fluorine on oxygen's site in a stack of monoclinic HfO2(010) sandwiched between TiN(001) electrodes with 7.5 more oxygen atoms per nm², 1.6 Å from the electrode's outer plane at interface 1, at a site bonded to 1 Hf + 1 Ti, 9.4×10¹³ per cm²; r2SCAN (remark: one site in one model); number of Bader electrons that the electrode gains from the defect 0.33; length of the F atom's shortest bond, to Ti 1.98 Å; Bader charge of the F atom -0.77 e
vacancy on an O site in a stack of m-HfO2(010) with W(110) electrodes on both sides, 1.7 Å from the electrode's outer plane at interface 1, at a site bonded to 1 Hf + 2 W, 9.4×10¹³ per cm²; HSE06 (remark: one site in one model); number of Bader electrons that the electrode gains from the defect 1.02
H_i in the W(110)-electrode/amorphous Al2O3/W(110)-electrode stack with 6.2 nm⁻² of excess O, 1.2 Å from the electrode's outer plane at interface 1, 8.8×10¹³ per cm²; PBEsol (remark: one site in one model); number of Bader electrons that the electrode gains from the defect -0.37; Bader charge of the H atom -0.40 e
an O vacancy in a stack of amorphous HfO2 between TaN(001) electrodes with 4.8 more O per nm², 4.1 Å from the electrode's outer plane at interface 1, in the amorphous HfO2, at a site bonded to 3 Hf, 8.0×10¹³ per cm²; r2SCAN (remark: one site in one model); number of Bader electrons that the electrode gains from the defect 1.01; shortest distance across the vacancy, Hf-Hf 3.58 Å
O-vacancy defect in a sandwich of Mo(110), amorphous Al2O3 and Mo(110), 1.1 Å from the electrode's outer plane at interface 1, at a site bonded to 1 Al + 3 Mo, 8.9×10¹³ per cm²; LAK (remark: one site in one model); number of Bader electrons that the electrode gains from the defect 1.19
interstitial O in a stack of monoclinic HfO2(010) between Mo(110) electrodes with 5.6 more O per nm², 1.3 Å from the electrode's outer plane at interface 1, 9.4×10¹³ per cm²; PBEsol (remark: one site in one model); number of Bader electrons that the electrode gains from the defect -0.89; Bader charge of the O atom -1.16 e
La occupying one Zr lattice site in an orthorhombic-phase Hf0.5Zr0.5O2 stack with TiN(111) top and bottom electrodes and excess O at an areal density of 5.6 nm⁻², 2.9 Å from the electrode's outer plane at interface 2, at a site bonded to 6 O, 6.3×10¹³ per cm²; LAK (remark: one site in one model); number of Bader electrons that the electrode gains from the defect -0.39; Bader charge of the La atom 2.15 e